DFT results

| formula | space group | case | method | D(E) averaged from about 0.4 eV below to about 0.4 eV above EF [states/eV per atom] |
|---|---|---|---|---|
| HfCo8 | I4/mmm | no spin | TM | 2.020 |